Simulation summary

With SevenNet-l3i5 (machine-learned potential), we obtain for Sc2V2IrCu [No. 123] a bulk modulus B0 of 113 GPa.

With LDA, we obtain for Na3AgO [No. 221] a bulk modulus B0 of 37 GPa.

Calculations on rock-salt InN [Fm-3m] with RPBE yield a bulk modulus B0 of 147 GPa. Experiment gives InN (Fm-3m) a bulk modulus of 163 GPa (rock-salt, high-pressure phase, zero-pressure value, energy-dispersive XRD).

With PBE, we obtain for NbAl [Cmmm] a bulk modulus B0 of 146 GPa.

Calculations on Bi2RuFeO6 [No. 146] with MACE-MPA-0 (machine-learned potential) (remark: not the ground state) yield a bulk modulus B0 of 103 GPa.

With PET-OMAD-S (machine-learned potential), we obtain for TiMoN2 [No. 123] a bulk modulus B0 of 299 GPa.

Calculations on W2MoO9 [No. 65] with PBEsol yield a bulk modulus B0 of 180 GPa.

Calculations on WSiC2 [No. 186] with PBEsol yield a bulk modulus B0 of 235 GPa.

Calculations on SnHfSi2O8 [Pmmm] with MACE-MPA-0 (machine-learned potential) yield a bulk modulus B0 of 214 GPa.

Calculations on Cu2MnGaTe4 [No. 82] with PET-OMat-S (machine-learned potential) yield a bulk modulus B0 of 48 GPa.

With SevenNet-l3i5 (machine-learned potential), we obtain for TiTaNbC3 [No. 164] (ordering with P-3m1 symmetry, 33% of pairs unlike) a bulk modulus B0 of 282 GPa.

Calculations on PtPdIr2Si4 [No. 6] with MACE-MPA-0 (machine-learned potential) yield a bulk modulus B0 of 194 GPa.

With PET-OMAD-S (machine-learned potential), we obtain for BaGeSi [No. 160] a bulk modulus B0 of 46 GPa.

Calculations on YScSi2O7 [C2/m] (C2 order with 67% unlike pairs) with SevenNet-0 (machine-learned potential) yield a bulk modulus B0 of 139 GPa.

With WC, we obtain for Zn3S2Te [No. 119] a bulk modulus B0 of 65 GPa.

With PBEsol, we obtain for HfMoN [No. 156] a bulk modulus B0 of 242 GPa.